Simulation summary

- reaction Sc(Me-amd)2* → Sc(Me-amd)* + Me-amd* on Al/Sc-terminated Al3Sc(111), Me-amd: N,N'-dimethylacetamidinate: rev-vdW-DF2 Sc-N bond length in the transition state (breaking bond) 2.90 Å, imaginary frequency of the transition state (magnitude, rigid slab) 55 cm-1, q_ads(TS), net Bader charge 0.00 e, E_ZPE(TS) − E_ZPE(IS) -0.01 eV